Calculated properties

When lanthanum-doped HfO2 in the polar Pca2_1 phase, La on 6.25% of cation sites with compensating V_O on 1.56% of O sites ((111) film at -3% biaxial strain, one quasi-random Hf30La2O63 cell, uniform polarization reversal with the polar and spacer layers swapping roles) is calculated with r2SCAN+rVV10 (remark: not checked against measurements), the transition-state energy for polarization switching, relative to the initial polar state is 60.4 meV per formula unit, the energy offset of the reversed-polarization state from the starting state, without dopant migration is 36.0 meV per formula unit, the switched charge density along c divided by two (P_s) is 53.1 μC cm⁻² and the out-of-plane spontaneous polarisation is 32.0 μC cm⁻².

When the polar Pca2₁ phase of HfO2 doped with N on 3.12% of anion sites and compensated by vacancies on 1.56% of O sites ((111) film at -2% biaxial strain, Hf32O61N2 cell, uniform polarization reversal through the tetragonal structure) is calculated with HSE06 on r2SCAN+rVV10 geometries (remark: not checked against measurements; the tetragonal structure is distorted), the transition-state energy for polarization switching, relative to the initial polar state is 48.8 meV per formula unit.